| Compound | Symmetry | System | Functional | Remark | Result | experiment |
|---|---|---|---|---|---|---|
| orthorhombic barium peroxide | No. 62 | - | HSE06+D3(BJ) | - | calculated widest band gap in the vicinity of the Fermi level 5.148 eV; calculated E_LUMO − E_HOMO 5.148 eV | - |
| monoclinic Al₄Ni₃(001) surface | No. 12 | 4.6 Å film | DFT-PBEsol | doubtful: it includes the strain energy of another functional's geometry | specific surface energy 1.4 J/m2 | - |
| monoclinic InBi₂SbS₆ | No. 8 | - | PBE+D3(BJ) | - | calculated band gap 0.8 eV | - |
| monoclinic NbAlN₂Br₂ | No. 6 | - | PBE+D3(BJ) | without LO-TO splitting | top zone-centre optical mode 730 1/cm | - |
| In4B2AsP5 | Cm | - | PET-OMAD-S (machine-learned potential) | - | VRH shear modulus G 41.68 GPa; modulus of elasticity (Hill average) 106.7 GPa; ω_max(Γ) of the simulation cell 704.4 1/cm; alloy formation enthalpy from the Imm2 parent compounds In₂BAs₃ and In₂BP₃ -14.31 meV per atom | - |
| Mn4CoNi3Al4Si4 | P-43m | - | DFT-PBE | - | crystallographic density Dx 6.172 g cm⁻³; mean nearest-neighbour (NN) spacing 2.434 Å; lattice parameter along the a axis 5.663 Å; mean Co–neighbor distance (8 nearest neighbors) 2.423 Å; mean Ni–neighbor distance (8 nearest neighbors) 2.462 Å | - |
| Tl6Al2Ga4S3Se9 | Cm | - | r²SCAN+D3(BJ) | - | alloy formation enthalpy from the P3m1 parent compounds Tl₂Ga₂SSe₃ and Tl₂Al₂SSe₃ -4.212 meV per atom | - |
| Cd3HgS4 | P-43m | - | Stillinger-Weber (force field) | - | volume 25 Å3/atom | - |
| monoclinic ZnCdMg₄O₆ | No. 10 | neutral O vacancy (site 2 of 4), 24-atom cell | DFT (LDA) | - | calculated widest band gap in the vicinity of the Fermi level 1.732 eV; calculated E_LUMO − E_HOMO 1.732 eV | - |
| 3C-SiC | F-43m | (110) surface, 4.6 Å film, hydrogen-capped | PBEsol+D3 | - | E_vac − E_VBM 5.3 eV | - |
| hexagonal Ge₃Sn₃P₅N₃ | No. 174 | - | DFT-PBE | - | volume 21 Å3/atom | - |
| 2H-zinc sulphide | - | under -0.5% of biaxial strain in the (0001) plane | HSE03 | - | calculated widest band gap in the vicinity of the Fermi level 3.139 eV; calculated E_LUMO − E_HOMO 3.139 eV | unstrained ZnS (2H, P63mc): band gap = 3.91 eV (2 K, gap at Gamma) |
| Cu₃Al | - | (111) thin film, about 8 Å thick, with Sb for the outermost Al | revPBE | doubtful | density of states N(E) averaged over approximately EF ± 0.2 eV 0.296 states/eV per atom | - |
| β-TaNO | P21/c | - | HSE06@PBE | - | calculated band gap 3.3 eV | band gap = 2.5 eV |
| orthorhombic AlNi₂As | No. 31 | - | DFT-PBE | - | heat of formation -0.4 eV/atom | - |
| cubic PtCs₂H₆(110) surface | No. 225 | 12.5 Å film | HSE06@PBE | - | calculated lowest direct bandgap 4.791 eV | - |